Relaxed structures from a DFT study of Ta at the Σ7 (321)[-111] symmetric tilt grain boundary in fcc Cu

They can include metastable forms and reference structures, such as a clean host or a free molecule. Learned potentials proposed many of the starting structures, and made any amorphous part.

A periodic cell (Cu199Ta), relaxed in r2SCAN with the first 32 atoms held:
200
Lattice="8.2576 -3.8621 0 8.2576 7.7243 0 0 0 24.3917" pbc="T T T"
Cu 5.228 -0.902 0.662
Cu 3.164 2.96 0.662
Cu 9.357 2.96 0.662
Cu 7.293 6.822 0.662
Cu 3.298 0.558 1.048
Cu 9.491 0.558 1.048
Cu 7.427 4.42 1.048
Cu 13.62 4.42 1.048
Cu 9.492 -2.159 1.667
Cu 7.427 1.703 1.667
Cu 13.621 1.704 1.667
Cu 11.556 5.566 1.667
Cu 7.43 -0.774 1.836
Cu 5.365 3.088 1.836
Cu 11.559 3.088 1.836
Cu 9.494 6.95 1.836
Cu 4.968 -0.919 22.712
Cu 11.162 -0.919 22.712
Cu 9.097 2.943 22.712
Cu 15.29 2.943 22.712
Cu 6.919 -2.384 23.582
Cu 4.854 1.478 23.582
Cu 11.048 1.478 23.582
Cu 8.983 5.34 23.582
Cu 0.879 0.191 23.867
Cu 7.073 0.191 23.867
Cu 5.008 4.053 23.867
Cu 11.202 4.053 23.867
Cu 2.865 -1.233 23.986
Cu 9.059 -1.233 23.986
Cu 6.994 2.629 23.986
Cu 13.188 2.629 23.986
Cu 7.427 -3.179 2.497
Cu 5.363 0.682 2.498
Cu 11.556 0.683 2.495
Cu 9.492 4.546 2.495
Cu 5.382 -1.779 3.006
Cu 3.316 2.081 3.006
Cu 9.511 2.082 3.003
Cu 7.447 5.945 3.006
Cu 3.283 -0.411 3.416
Cu 9.472 -0.415 3.414
Cu 7.409 3.449 3.41
Cu 13.604 3.45 3.413
Cu 1.229 0.919 3.947
Cu 7.421 0.916 3.942
Cu 5.356 4.781 3.945
Cu 11.553 4.782 3.945
Cu 7.431 -1.533 4.379
Cu 5.365 2.329 4.377
Cu 11.561 2.331 4.377
Cu 9.498 6.195 4.377
Cu 5.349 -0.143 4.891
Cu 11.539 -0.145 4.883
Cu 9.478 3.721 4.88
Cu 15.672 3.72 4.889
Cu 3.288 1.231 5.37
Cu 9.482 1.232 5.358
Cu 7.416 5.09 5.358
Cu 13.613 5.094 5.365
Cu 3.288 -1.253 5.815
Cu 9.474 -1.256 5.815
Cu 7.412 2.604 5.803
Cu 13.608 2.611 5.811
Cu 1.222 0.112 6.314
Cu 7.416 0.108 6.311
Cu 5.348 3.972 6.308
Cu 11.544 3.977 6.309
Cu 7.403 -2.356 6.805
Cu 5.338 1.501 6.8
Cu 11.539 1.508 6.791
Cu 9.468 5.369 6.789
Cu 5.349 -0.962 7.274
Cu 3.279 2.904 7.261
Cu 9.475 2.904 7.251
Cu 7.413 6.763 7.259
Cu 9.478 0.403 7.734
Cu 7.408 4.26 7.733
Cu 3.279 0.39 7.759
Cu 13.604 4.261 7.752
Cu 9.465 -2.099 8.18
Cu 7.4 1.773 8.168
Cu 13.601 1.77 8.177
Cu 11.528 5.63 8.183
Cu 7.416 -0.715 8.734
Cu 5.345 3.139 8.707
Cu 11.538 3.144 8.7
Cu 9.473 6.992 8.709
Cu 11.522 0.72 9.232
Cu 9.432 4.568 9.229
Cu 7.38 -3.158 9.259
Cu 5.306 0.705 9.254
Cu 5.355 -1.766 9.617
Cu 3.294 2.107 9.589
Cu 9.483 2.107 9.59
Cu 7.41 5.963 9.598
Cu 3.263 -0.508 10.138
Cu 9.483 -0.484 10.087
Cu 13.575 3.35 10.118
Cu 7.39 3.398 10.09
Cu 1.202 0.914 10.511
Cu 7.369 0.991 10.501
Cu 5.313 4.783 10.518
Cu 11.47 4.773 10.507
Cu 5.447 2.408 11.435
Cu 11.626 2.399 11.425
Cu 9.561 6.24 11.42
Ta 7.482 -1.443 11.54
Cu 5.222 -0.156 11.698
Cu 11.488 -0.164 11.676
Cu 15.596 3.631 11.688
Cu 9.401 3.657 11.675
Cu 9.468 1.203 11.772
Cu 3.26 1.268 11.776
Cu 13.52 5.045 11.779
Cu 7.416 5.06 11.783
Cu 1.006 0.898 12.879
Cu 7.159 0.916 12.867
Cu 5.105 4.736 12.868
Cu 11.264 4.728 12.869
Cu 2.952 -0.576 13.225
Cu 9.182 -0.523 13.338
Cu 7.062 3.311 13.289
Cu 13.234 3.273 13.266
Cu 5.015 -1.718 13.856
Cu 2.959 2.15 13.88
Cu 9.135 2.142 13.87
Cu 7.053 5.998 13.871
Cu 7.063 -3.107 14.023
Cu 4.989 0.761 14.071
Cu 11.209 0.772 14.085
Cu 9.105 4.614 14.062
Cu 7.074 -0.695 14.677
Cu 5.005 3.168 14.72
Cu 11.187 3.172 14.721
Cu 9.126 7.017 14.699
Cu 9.107 -2.099 15.224
Cu 7.041 1.772 15.226
Cu 13.24 1.774 15.228
Cu 11.172 5.636 15.201
Cu 2.939 0.396 15.612
Cu 7.067 4.269 15.643
Cu 13.265 4.272 15.62
Cu 9.134 0.421 15.661
Cu 4.995 -0.929 16.144
Cu 11.181 -0.921 16.156
Cu 9.119 2.939 16.157
Cu 15.315 2.941 16.15
Cu 7.041 -2.337 16.576
Cu 4.975 1.519 16.589
Cu 11.177 1.531 16.601
Cu 9.111 5.387 16.587
Cu 0.865 0.134 17.091
Cu 7.054 0.13 17.093
Cu 4.99 3.997 17.104
Cu 11.187 4.005 17.098
Cu 2.923 -1.234 17.57
Cu 9.109 -1.236 17.576
Cu 7.049 2.624 17.583
Cu 13.243 2.633 17.578
Cu 2.92 1.25 18.015
Cu 9.112 1.254 18.032
Cu 7.051 5.114 18.022
Cu 13.246 5.115 18.019
Cu 4.978 -0.116 18.518
Cu 11.169 -0.115 18.525
Cu 9.109 3.75 18.523
Cu 15.305 3.748 18.516
Cu 7.048 -1.51 19.005
Cu 4.984 2.353 19.005
Cu 11.178 2.357 19.009
Cu 9.116 6.218 19.002
Cu 9.106 -2.903 19.467
Cu 7.039 0.956 19.47
Cu 13.236 0.962 19.47
Cu 11.173 4.823 19.468
Cu 2.909 -0.393 19.955
Cu 9.099 -0.395 19.959
Cu 7.037 3.468 19.96
Cu 13.234 3.47 19.958
Cu 4.98 -1.766 20.387
Cu 2.914 2.093 20.386
Cu 9.107 2.095 20.39
Cu 7.046 5.958 20.386
Cu 7.031 -3.138 20.914
Cu 4.965 0.725 20.914
Cu 11.16 0.725 20.918
Cu 9.096 4.588 20.915
Cu 4.989 3.16 21.449
Cu 7.054 -0.705 21.453
Cu 11.184 3.16 21.452
Cu 9.12 7.022 21.451
Cu 9.084 -2.096 21.797
Cu 7.017 1.767 21.798
Cu 13.213 1.767 21.798
Cu 11.148 5.63 21.796
Cu 2.905 0.5 22.332
Cu 9.097 0.499 22.332
Cu 7.032 4.363 22.331
Cu 13.226 4.363 22.331

A periodic cell (Cu199Ta), relaxed in r2SCAN with the first 32 atoms held:
200
Lattice="8.2576 -3.8621 0 8.2576 7.7243 0 0 0 24.3917" pbc="T T T"
Cu 5.228 -0.902 0.662
Cu 3.164 2.96 0.662
Cu 9.357 2.96 0.662
Cu 7.293 6.822 0.662
Cu 3.298 0.558 1.048
Cu 9.491 0.558 1.048
Cu 7.427 4.42 1.048
Cu 13.62 4.42 1.048
Cu 9.492 -2.159 1.667
Cu 7.427 1.703 1.667
Cu 13.621 1.704 1.667
Cu 11.556 5.566 1.667
Cu 7.43 -0.774 1.836
Cu 5.365 3.088 1.836
Cu 11.559 3.088 1.836
Cu 9.494 6.95 1.836
Cu 4.968 -0.919 22.712
Cu 11.162 -0.919 22.712
Cu 9.097 2.943 22.712
Cu 15.29 2.943 22.712
Cu 6.919 -2.384 23.582
Cu 4.854 1.478 23.582
Cu 11.048 1.478 23.582
Cu 8.983 5.34 23.582
Cu 0.879 0.191 23.867
Cu 7.073 0.191 23.867
Cu 5.008 4.053 23.867
Cu 11.202 4.053 23.867
Cu 2.865 -1.233 23.986
Cu 9.059 -1.233 23.986
Cu 6.994 2.629 23.986
Cu 13.188 2.629 23.986
Cu 7.432 -3.183 2.495
Cu 5.368 0.68 2.496
Cu 11.561 0.68 2.494
Cu 9.497 4.541 2.495
Cu 5.388 -1.785 3.005
Cu 3.325 2.077 3.004
Cu 9.518 2.077 3.004
Cu 7.453 5.938 3.006
Cu 3.292 -0.42 3.412
Cu 9.484 -0.419 3.411
Cu 7.421 3.441 3.416
Cu 13.613 3.443 3.412
Cu 1.242 0.907 3.941
Cu 7.435 0.909 3.945
Cu 5.371 4.77 3.942
Cu 11.563 4.768 3.941
Cu 7.446 -1.542 4.373
Cu 5.383 2.319 4.377
Cu 11.574 2.32 4.373
Cu 9.511 6.179 4.377
Cu 5.366 -0.156 4.887
Cu 11.559 -0.154 4.88
Cu 9.495 3.705 4.886
Cu 15.687 3.707 4.882
Cu 3.311 1.214 5.36
Cu 9.502 1.217 5.363
Cu 7.437 5.076 5.364
Cu 13.631 5.079 5.363
Cu 3.307 -1.277 5.804
Cu 9.5 -1.271 5.802
Cu 7.438 2.59 5.815
Cu 13.628 2.591 5.804
Cu 1.244 0.091 6.304
Cu 7.441 0.093 6.309
Cu 5.377 3.954 6.307
Cu 11.568 3.956 6.309
Cu 7.434 -2.375 6.789
Cu 5.371 1.482 6.798
Cu 11.563 1.489 6.785
Cu 9.497 5.344 6.797
Cu 3.311 2.878 7.242
Cu 5.376 -0.985 7.262
Cu 9.507 2.88 7.263
Cu 7.441 6.741 7.252
Cu 3.308 0.362 7.732
Cu 9.507 0.372 7.742
Cu 13.635 4.235 7.742
Cu 7.444 4.231 7.752
Cu 9.498 -2.116 8.169
Cu 7.439 1.743 8.186
Cu 13.63 1.751 8.167
Cu 11.563 5.604 8.18
Cu 7.444 -0.749 8.706
Cu 5.383 3.108 8.702
Cu 11.574 3.114 8.708
Cu 9.509 6.974 8.703
Cu 7.418 -3.187 9.224
Cu 5.349 0.671 9.236
Cu 11.559 0.675 9.206
Cu 9.487 4.539 9.254
Cu 5.387 -1.8 9.601
Cu 3.321 2.059 9.561
Cu 9.522 2.061 9.601
Cu 7.453 5.937 9.585
Cu 3.312 -0.522 10.113
Cu 9.501 -0.513 10.114
Cu 7.447 3.331 10.135
Cu 13.624 3.344 10.122
Cu 1.235 0.9 10.494
Cu 7.418 0.888 10.513
Cu 5.396 4.762 10.478
Cu 11.567 4.751 10.519
Cu 7.518 -1.52 11.316
Cu 5.479 2.35 11.345
Cu 11.666 2.323 11.378
Cu 9.633 6.241 11.376
Cu 11.553 -0.225 11.594
Cu 15.64 3.648 11.645
Cu 5.322 -0.219 11.668
Cu 9.482 3.643 11.666
Cu 3.334 1.209 11.766
Cu 9.506 1.197 11.811
Cu 7.524 5.08 11.778
Cu 13.655 5.063 11.808
Cu 0.95 0.866 12.834
Cu 5.159 4.792 12.799
Cu 7.138 0.909 12.861
Cu 11.283 4.785 12.862
Cu 9.005 -0.619 13.221
Cu 6.98 3.31 13.223
Cu 2.886 -0.555 13.253
Cu 13.158 3.291 13.27
Cu 2.865 2.118 13.837
Cu 7.032 6.059 13.837
Cu 4.95 -1.689 13.864
Cu 9.02 2.241 13.859
Cu 7.006 -3.062 14.004
Cu 4.944 0.78 14.03
Ta 11.147 0.831 13.97
Cu 9.08 4.69 14.006
Cu 6.991 -0.665 14.717
Cu 4.962 3.181 14.674
Cu 9.081 7.068 14.712
Cu 11.115 3.282 14.754
Cu 9.046 -2.073 15.204
Cu 6.989 1.79 15.213
Cu 13.23 1.815 15.224
Cu 11.128 5.7 15.228
Cu 2.901 0.442 15.632
Cu 9.069 0.422 15.619
Cu 7.042 4.293 15.587
Cu 13.231 4.306 15.627
Cu 11.144 -0.896 16.129
Cu 15.295 2.972 16.145
Cu 4.949 -0.901 16.157
Cu 9.071 2.958 16.162
Cu 7.009 -2.312 16.586
Cu 4.939 1.547 16.583
Cu 11.133 1.565 16.597
Cu 9.076 5.407 16.579
Cu 0.841 0.165 17.099
Cu 7.009 0.159 17.106
Cu 4.959 4.022 17.078
Cu 11.155 4.037 17.12
Cu 2.89 -1.208 17.584
Cu 9.08 -1.213 17.571
Cu 7.011 2.652 17.567
Cu 13.215 2.656 17.573
Cu 2.896 1.273 18.024
Cu 9.081 1.268 18.023
Cu 7.023 5.132 17.998
Cu 13.219 5.138 18.025
Cu 4.946 -0.093 18.527
Cu 11.145 -0.099 18.511
Cu 9.08 3.763 18.523
Cu 15.277 3.764 18.515
Cu 7.028 -1.49 19.006
Cu 4.961 2.376 18.999
Cu 11.156 2.373 19.017
Cu 9.089 6.231 19.003
Cu 9.085 -2.887 19.466
Cu 7.02 0.977 19.467
Cu 13.216 0.975 19.457
Cu 11.151 4.838 19.477
Cu 2.888 -0.383 19.967
Cu 9.084 -0.381 19.96
Cu 7.019 3.484 19.952
Cu 13.214 3.481 19.956
Cu 4.966 -1.754 20.388
Cu 2.899 2.105 20.386
Cu 9.093 2.104 20.388
Cu 7.029 5.963 20.381
Cu 7.019 -3.13 20.913
Cu 4.955 0.737 20.919
Cu 11.149 0.731 20.912
Cu 9.082 4.595 20.918
Cu 4.982 3.169 21.447
Cu 9.108 7.029 21.45
Cu 7.048 -0.694 21.451
Cu 11.175 3.166 21.457
Cu 9.075 -2.091 21.798
Cu 7.013 1.776 21.795
Cu 13.205 1.772 21.794
Cu 11.14 5.633 21.801
Cu 2.899 0.504 22.333
Cu 9.093 0.504 22.333
Cu 7.027 4.365 22.331
Cu 13.222 4.365 22.33

A periodic cell (Cu199Ta), relaxed in r2SCAN with the first 32 atoms held:
200
Lattice="8.2576 -3.8621 0 8.2576 7.7243 0 0 0 24.3917" pbc="T T T"
Cu 5.228 -0.902 0.662
Cu 3.164 2.96 0.662
Cu 9.357 2.96 0.662
Cu 7.293 6.822 0.662
Cu 3.298 0.558 1.048
Cu 9.491 0.558 1.048
Cu 7.427 4.42 1.048
Cu 13.62 4.42 1.048
Cu 9.492 -2.159 1.667
Cu 7.427 1.703 1.667
Cu 13.621 1.704 1.667
Cu 11.556 5.566 1.667
Cu 7.43 -0.774 1.836
Cu 5.365 3.088 1.836
Cu 11.559 3.088 1.836
Cu 9.494 6.95 1.836
Cu 4.968 -0.919 22.712
Cu 11.162 -0.919 22.712
Cu 9.097 2.943 22.712
Cu 15.29 2.943 22.712
Cu 6.919 -2.384 23.582
Cu 4.854 1.478 23.582
Cu 11.048 1.478 23.582
Cu 8.983 5.34 23.582
Cu 0.879 0.191 23.867
Cu 7.073 0.191 23.867
Cu 5.008 4.053 23.867
Cu 11.202 4.053 23.867
Cu 2.865 -1.233 23.986
Cu 9.059 -1.233 23.986
Cu 6.994 2.629 23.986
Cu 13.188 2.629 23.986
Cu 7.429 -3.18 2.495
Cu 5.366 0.685 2.494
Cu 11.56 0.683 2.496
Cu 9.494 4.545 2.492
Cu 5.382 -1.78 3.003
Cu 3.319 2.084 3.004
Cu 9.513 2.081 3.002
Cu 7.446 5.942 3.004
Cu 3.285 -0.412 3.409
Cu 9.478 -0.412 3.41
Cu 7.413 3.449 3.413
Cu 13.609 3.448 3.414
Cu 1.232 0.915 3.941
Cu 7.427 0.92 3.945
Cu 5.364 4.779 3.947
Cu 11.556 4.776 3.939
Cu 7.435 -1.533 4.369
Cu 5.372 2.332 4.376
Cu 11.565 2.332 4.366
Cu 9.497 6.191 4.369
Cu 5.352 -0.142 4.88
Cu 11.549 -0.141 4.886
Cu 9.483 3.72 4.879
Cu 15.676 3.715 4.884
Cu 3.294 1.23 5.358
Cu 9.491 1.233 5.357
Cu 7.426 5.089 5.369
Cu 13.62 5.09 5.359
Cu 3.284 -1.263 5.79
Cu 9.483 -1.257 5.799
Cu 7.422 2.609 5.811
Cu 13.616 2.604 5.811
Cu 1.226 0.108 6.304
Cu 7.42 0.111 6.3
Cu 5.362 3.972 6.318
Cu 11.554 3.972 6.302
Cu 7.412 -2.364 6.788
Cu 5.352 1.508 6.795
Cu 11.55 1.513 6.782
Cu 9.478 5.369 6.794
Cu 5.34 -0.97 7.24
Cu 3.289 2.896 7.253
Cu 9.489 2.906 7.251
Cu 7.419 6.759 7.263
Cu 3.289 0.386 7.717
Cu 9.48 0.4 7.719
Cu 13.619 4.25 7.747
Cu 7.423 4.253 7.762
Cu 9.468 -2.096 8.168
Cu 7.411 1.772 8.179
Cu 13.611 1.764 8.19
Cu 11.54 5.624 8.167
Cu 7.396 -0.728 8.668
Cu 5.356 3.135 8.725
Cu 11.558 3.15 8.704
Cu 9.485 7.011 8.703
Cu 5.32 0.687 9.219
Cu 11.521 0.71 9.21
Cu 9.465 4.576 9.245
Cu 7.401 -3.155 9.253
Cu 5.369 -1.778 9.583
Cu 3.298 2.075 9.588
Cu 9.499 2.107 9.573
Cu 7.439 5.963 9.596
Cu 3.285 -0.505 10.076
Cu 9.435 -0.477 10.067
Cu 7.425 3.362 10.149
Cu 13.609 3.357 10.131
Cu 1.23 0.945 10.518
Cu 7.378 0.897 10.487
Cu 5.341 4.779 10.535
Cu 11.546 4.807 10.514
Cu 7.559 -1.473 11.425
Cu 5.491 2.343 11.398
Cu 11.65 2.421 11.428
Cu 9.618 6.276 11.403
Cu 5.347 -0.223 11.649
Ta 11.442 -0.224 11.728
Cu 9.454 3.71 11.668
Cu 15.65 3.682 11.672
Cu 3.358 1.11 11.801
Cu 9.394 1.291 11.764
Cu 7.469 5.118 11.792
Cu 13.659 5.091 11.78
Cu 9.236 -2.944 12.869
Cu 7.157 0.881 12.863
Cu 5.151 4.804 12.892
Cu 11.307 4.768 12.864
Cu 7.072 3.292 13.211
Cu 2.879 -0.58 13.319
Cu 9.131 -0.522 13.283
Cu 13.25 3.326 13.269
Cu 4.976 -1.715 13.865
Cu 2.911 2.105 13.9
Cu 9.124 2.156 13.883
Cu 7.076 6.051 13.877
Cu 7.044 -3.073 14.039
Cu 4.97 0.743 14.043
Cu 9.107 4.643 14.044
Cu 11.181 0.77 14.149
Cu 7.031 -0.68 14.719
Cu 4.977 3.168 14.672
Cu 11.178 3.188 14.719
Cu 9.104 7.06 14.737
Cu 9.073 -2.074 15.229
Cu 7.019 1.784 15.201
Cu 13.23 1.79 15.226
Cu 11.145 5.629 15.234
Cu 7.056 4.276 15.598
Cu 13.251 4.281 15.631
Cu 2.922 0.4 15.668
Cu 9.11 0.422 15.651
Cu 4.966 -0.923 16.157
Cu 11.165 -0.925 16.169
Cu 9.105 2.949 16.158
Cu 15.294 2.947 16.162
Cu 7.026 -2.327 16.594
Cu 4.966 1.534 16.576
Cu 11.16 1.544 16.616
Cu 9.089 5.395 16.595
Cu 0.845 0.146 17.11
Cu 7.039 0.147 17.096
Cu 4.981 4.003 17.085
Cu 11.173 4.006 17.109
Cu 2.903 -1.236 17.596
Cu 9.097 -1.226 17.587
Cu 7.035 2.638 17.564
Cu 13.228 2.635 17.582
Cu 2.909 1.258 18.028
Cu 9.099 1.261 18.028
Cu 7.035 5.115 18.014
Cu 13.232 5.121 18.024
Cu 4.969 -0.106 18.52
Cu 11.163 -0.105 18.524
Cu 9.095 3.754 18.525
Cu 15.289 3.754 18.524
Cu 7.038 -1.5 19.01
Cu 4.974 2.361 19.001
Cu 11.166 2.363 19.023
Cu 9.099 6.221 19.014
Cu 9.097 -2.898 19.475
Cu 7.033 0.968 19.465
Cu 13.226 0.964 19.466
Cu 11.161 4.824 19.476
Cu 2.9 -0.388 19.961
Cu 9.095 -0.388 19.963
Cu 7.028 3.472 19.954
Cu 13.224 3.474 19.96
Cu 4.971 -1.764 20.388
Cu 2.909 2.099 20.39
Cu 9.1 2.097 20.393
Cu 7.035 5.958 20.387
Cu 7.024 -3.134 20.918
Cu 4.962 0.729 20.915
Cu 11.154 0.728 20.919
Cu 9.088 4.589 20.918
Cu 7.051 -0.698 21.45
Cu 4.987 3.162 21.45
Cu 11.181 3.162 21.46
Cu 9.115 7.023 21.456
Cu 9.079 -2.094 21.8
Cu 7.015 1.769 21.797
Cu 13.209 1.768 21.797
Cu 11.144 5.631 21.797
Cu 2.903 0.502 22.333
Cu 9.094 0.501 22.336
Cu 7.03 4.363 22.331
Cu 13.224 4.364 22.334

A periodic cell (Cu199Ta), relaxed in r2SCAN with the first 32 atoms held:
200
Lattice="8.2576 -3.8621 0 8.2576 7.7243 0 0 0 24.3917" pbc="T T T"
Cu 5.228 -0.902 0.662
Cu 3.164 2.96 0.662
Cu 9.357 2.96 0.662
Cu 7.293 6.822 0.662
Cu 3.298 0.558 1.048
Cu 9.491 0.558 1.048
Cu 7.427 4.42 1.048
Cu 13.62 4.42 1.048
Cu 9.492 -2.159 1.667
Cu 7.427 1.703 1.667
Cu 13.621 1.704 1.667
Cu 11.556 5.566 1.667
Cu 7.43 -0.774 1.836
Cu 5.365 3.088 1.836
Cu 11.559 3.088 1.836
Cu 9.494 6.95 1.836
Cu 4.968 -0.919 22.712
Cu 11.162 -0.919 22.712
Cu 9.097 2.943 22.712
Cu 15.29 2.943 22.712
Cu 6.919 -2.384 23.582
Cu 4.854 1.478 23.582
Cu 11.048 1.478 23.582
Cu 8.983 5.34 23.582
Cu 0.879 0.191 23.867
Cu 7.073 0.191 23.867
Cu 5.008 4.053 23.867
Cu 11.202 4.053 23.867
Cu 2.865 -1.233 23.986
Cu 9.059 -1.233 23.986
Cu 6.994 2.629 23.986
Cu 13.188 2.629 23.986
Cu 7.425 -3.173 2.493
Cu 5.359 0.69 2.491
Cu 11.554 0.689 2.495
Cu 9.489 4.554 2.491
Cu 5.377 -1.769 3.002
Cu 3.312 2.09 3.005
Cu 9.504 2.092 2.999
Cu 7.441 5.952 3.003
Cu 3.275 -0.399 3.411
Cu 9.469 -0.402 3.41
Cu 7.401 3.461 3.408
Cu 13.595 3.461 3.41
Cu 7.413 0.933 3.944
Cu 5.348 4.795 3.947
Cu 11.543 4.8 3.946
Cu 1.221 0.934 3.95
Cu 7.423 -1.514 4.372
Cu 5.355 2.347 4.374
Cu 11.548 2.349 4.373
Cu 9.486 6.212 4.376
Cu 5.336 -0.119 4.882
Cu 11.529 -0.124 4.886
Cu 9.463 3.744 4.872
Cu 15.659 3.738 4.881
Cu 3.275 1.255 5.37
Cu 9.468 1.252 5.352
Cu 7.402 5.112 5.362
Cu 13.599 5.119 5.357
Cu 3.268 -1.223 5.811
Cu 9.464 -1.23 5.811
Cu 7.395 2.631 5.804
Cu 13.59 2.631 5.804
Cu 1.205 0.142 6.321
Cu 7.398 0.142 6.306
Cu 5.333 3.997 6.314
Cu 11.524 4.008 6.302
Cu 7.389 -2.325 6.784
Cu 5.321 1.538 6.8
Cu 11.515 1.538 6.793
Cu 9.447 5.403 6.794
Cu 9.451 2.937 7.223
Cu 5.324 -0.924 7.254
Cu 3.26 2.937 7.266
Cu 7.391 6.792 7.252
Cu 9.454 0.427 7.737
Cu 7.385 4.285 7.75
Cu 13.575 4.293 7.726
Cu 3.262 0.436 7.759
Cu 9.44 -2.049 8.193
Cu 7.367 1.802 8.18
Cu 13.572 1.803 8.175
Cu 11.496 5.677 8.175
Cu 7.381 -0.678 8.695
Cu 5.319 3.178 8.724
Cu 11.515 3.189 8.696
Cu 9.455 7.064 8.73
Cu 7.348 -3.127 9.202
Cu 11.485 0.76 9.246
Cu 9.415 4.615 9.224
Cu 5.29 0.746 9.262
Cu 9.445 2.165 9.522
Cu 5.3 -1.731 9.574
Cu 3.255 2.146 9.595
Cu 7.397 6.005 9.582
Cu 3.236 -0.436 10.142
Cu 9.434 -0.42 10.148
Cu 7.376 3.405 10.138
Cu 13.571 3.419 10.092
Cu 7.375 0.971 10.526
Cu 5.313 4.84 10.509
Cu 11.469 4.836 10.505
Cu 1.122 1.025 10.557
Cu 7.35 -1.466 11.209
Cu 9.54 6.301 11.34
Cu 5.413 2.434 11.403
Cu 11.691 2.48 11.433
Cu 5.229 -0.14 11.692
Cu 11.487 -0.098 11.657
Cu 9.529 1.417 11.709
Cu 15.548 3.724 11.66
Cu 9.406 3.788 11.656
Cu 3.223 1.309 11.792
Cu 13.528 5.124 11.772
Cu 7.397 5.158 11.774
Cu 0.995 0.612 12.893
Cu 7.119 0.895 12.863
Cu 5.135 4.746 12.87
Cu 11.308 4.709 12.877
Ta 9.158 -0.707 12.962
Cu 3.034 -0.612 13.205
Cu 7.118 3.301 13.21
Cu 13.312 3.3 13.264
Cu 5.045 -1.767 13.906
Cu 3.006 2.059 13.938
Cu 9.143 2.079 13.872
Cu 7.109 5.998 13.893
Cu 7.097 -3.121 14.077
Cu 5.035 0.687 14.132
Cu 11.213 0.687 14.071
Cu 9.148 4.57 14.092
Cu 7.107 -0.716 14.712
Cu 5.051 3.138 14.694
Cu 11.218 3.11 14.7
Cu 9.172 6.952 14.792
Cu 9.138 -2.15 15.205
Cu 13.272 1.744 15.217
Cu 7.07 1.753 15.213
Cu 11.204 5.582 15.216
Cu 9.167 0.341 15.602
Cu 7.103 4.236 15.624
Cu 13.291 4.222 15.642
Cu 2.971 0.338 15.653
Cu 5.016 -0.969 16.183
Cu 11.215 -0.968 16.175
Cu 9.15 2.889 16.153
Cu 15.343 2.9 16.183
Cu 7.071 -2.366 16.594
Cu 5.008 1.495 16.591
Cu 11.201 1.486 16.584
Cu 9.137 5.333 16.621
Cu 0.89 0.101 17.134
Cu 7.085 0.114 17.103
Cu 5.021 3.97 17.093
Cu 11.211 3.957 17.099
Cu 2.936 -1.275 17.59
Cu 9.135 -1.269 17.578
Cu 7.076 2.6 17.577
Cu 13.264 2.592 17.585
Cu 2.946 1.221 18.032
Cu 9.141 1.22 18.017
Cu 7.069 5.08 18.032
Cu 13.264 5.08 18.029
Cu 5.001 -0.139 18.526
Cu 11.194 -0.139 18.522
Cu 9.129 3.714 18.529
Cu 15.319 3.725 18.532
Cu 7.066 -1.528 19.01
Cu 5.005 2.334 19.006
Cu 11.196 2.327 19.007
Cu 9.127 6.187 19.027
Cu 9.123 -2.923 19.482
Cu 7.061 0.941 19.471
Cu 13.253 0.934 19.475
Cu 11.188 4.796 19.474
Cu 2.923 -0.414 19.964
Cu 9.117 -0.412 19.956
Cu 7.052 3.448 19.963
Cu 13.244 3.447 19.963
Cu 4.991 -1.785 20.391
Cu 2.928 2.08 20.391
Cu 9.12 2.076 20.391
Cu 7.054 5.941 20.394
Cu 7.04 -3.148 20.918
Cu 4.978 0.711 20.91
Cu 11.17 0.71 20.914
Cu 9.105 4.57 20.919
Cu 7.062 -0.713 21.454
Cu 4.997 3.145 21.457
Cu 11.19 3.145 21.454
Cu 9.127 7.01 21.46
Cu 9.09 -2.103 21.802
Cu 7.025 1.755 21.8
Cu 13.217 1.754 21.802
Cu 11.153 5.617 21.8
Cu 2.911 0.497 22.332
Cu 9.103 0.495 22.329
Cu 7.037 4.358 22.332
Cu 13.23 4.358 22.332
